- amorphous In-Ga oxide (In:Ga = 3:1), In atom (bonded to 6 O; 3.92 Å from the defect) at interstitial H (charge +1; as a hydroxyl; nearest metals In at 2.6 Å, In at 2.7 Å, In at 2.8 Å, Ga at 2.9 Å and In at 3.5 Å): LAK on r2SCAN geometries (remark: such values missed their lab check, which had only other elements; a learned potential made the glass; the sign means little, as η is near 1) ¹¹⁵In C_Q 164 MHz
- β-Si3N4(0001) with 6.0 × 10¹⁴ NH2/cm² and 6.0 × 10¹⁴ NH/cm², etch step (*N)2(*NH)SiH + HF(g) → (*N)2SiHF···*NH2 (HF adding across the Si-N back bond (to *NH)), simulation box with 1.50 nm² in-plane area: HSE06-D3(BJ)//r2SCAN+rVV10 with a ωB97M-V cluster correction (remark: not checked against measurements) adsorption energy E_ads before reaction (negative = exothermic) -0.71 eV, product energy minus the sum of the isolated reactant energies 0.07 eV
- the reaction SiH3SiH2SiH2* → SiH3SiH2* + SiH2* on Co/Si-terminated CoSi(100): r2SCAN+rVV10//rev-vdW-DF2 (remark: the same calculation in rev-vdW-DF2 missed its lab check; an adsorbate has partly split; only an estimate, as no saddle converged; the slab's lower magnetic state isn't used) activation barrier relative to the adsorbed reactant 0.67 eV
- diamond cubic Si in Fd-3m, interstitial Mg, net spin 0 μB at charge +2 and 1 μB at charge +1: HSE06 (remark: depends on the cell's size) charge-state transition level (2+/1+) referenced to the VBM 0.89 eV, charge-state transition level (2+/1+) under the CBM 0.25 eV [expt.: Si (Fd-3m): defect level below the conduction band 0.256 eV (for Mg, interstitial singly ionized Mg+, double donor, approximate ionisation limit, photoconductivity spectroscopy)]
- low-cristobalite SiO2 (101) facet terminated by single silanols at 4.9/nm², C atom (in C2H8AlHfO3; bonded to 3 H and Al; one of 2 alike) of the adsorbed product of the step Hf-O-H* + AlMe3 → Hf-O-AlMe2* + CH4 (earlier: HfCl4 binds at O-H and loses Cl as HCl, then H2O replaces the grafted group's Cl with OH, releasing HCl (three times)), areal coverage of 0.61 per square nanometer: HSE06 ΔSCF on r2SCAN+rVV10 geometries (remark: its lab check passed, but had no case like this; the product may have lower forms) C 1s XPS peak position on a binding-energy scale zeroed at the adsorbate-free surface's vacuum level and calibrated with one measured line 289.04 eV
- amorphous HfO2 surface with an OH density of 6.7 nm⁻², reaction Hf(NMe2)4 → HfC8H24N4(H)* (in which the surface's O-H bond parts, with what it took from the surface in brackets; Hf(NMe2)4 = tetrakis(dimethylamido)hafnium) at a full inhibitor layer of hexamethyldisilazane (bound by SiMe3(NHSiMe3) + H* → SiC3H9* + SiC3H11N; 2.5 per nm²), less one molecule per cell,, 1.19 nm² of surface per supercell: r2SCAN+rVV10 (remark: not checked against measurements; a product has no bond to the surface, and might desorb; one patch of a glass that a learned potential made) reaction energy with the products still adsorbed, referenced to the separated reactants -1.05 eV
- cristobalite-like GeSe2 in I-42d, interstitial B: HSE06 (remark: a lower state may be missing; the guest may have taken a host atom's site; a charge may not be stable; this method missed its lab check on levels) zero-phonon line energy E_ZPL for capture of an electron by the defect with charge +1 1.34 eV, relaxation energy for electron capture in charge state +1 0.94 eV
- pristine Mo(110), MoOF4 adsorbed on a full inhibitor layer of acetylacetone (enol) (bound by Hacac → C5H7O2* + ½ H2; 3.3 per nm²), less one molecule per cell,, A = 1.54 nm², P = 10 Pa: transition-state theory on rev-vdW-DF2//r2SCAN+rVV10 (remark: not checked against measurements; its electronic state is in doubt; with estimated vibrations) base-10 logarithm of the equilibrium fractional coverage of the intact adsorbate at 400 °C, without reactions 0.0
- silicon-rich hydrogenated amorphous silicon nitride (SiN:H) with 13% H (modelled as Si52N56H16), reaction Si-H + HF → Si-F + H2 of one molecule with one Si-H bond, at one 1.48 Å bond picked as typical, with the attacked Si bonded to 1 H, 2 N and 1 Si, and the leaving H to 1 Si: r2SCAN on r2SCAN+rVV10 geometries (remark: the same calculation in r2SCAN+rVV10 missed its lab check on reaction energies; the glass is a bond-switching model) reaction energy ΔE (from the isolated molecule and bare glass, byproduct released as gas, negative if favorable) -1.30 eV
- gaseous RhH(NH2)Cl3: ωB97M-V//ωB97X-D3(BJ) (remark: a species has a lower, rearranged form) lowest-energy spin multiplicity 3
- amorphous InGaZnO4, O atom (bonded to 1 In, 1 Ga and 2 Zn at 1.84 to 2.33 Å), defect-free, quenched sample 2: r2SCAN with semicore states (remark: such values missed their lab check; a learned potential made the glass) ¹⁷O C_Q -2.82 MHz
- amorphous Ga-Zn oxide (Ga:Zn = 2:1), O atom (bonded to 1 Ga and 2 Zn; 3.07 Å from the defect) at an O vacancy (charge 0; the missing O was bonded to 2 Ga and 1 Zn; nearest metals Ga at 1.5 Å, Ga at 1.7 Å, Zn at 2.2 Å, Ga at 3.2 Å and Ga at 3.3 Å): LAK on r2SCAN geometries (remark: such values missed their lab check; a learned potential made the glass) ¹⁷O C_Q 4.80 MHz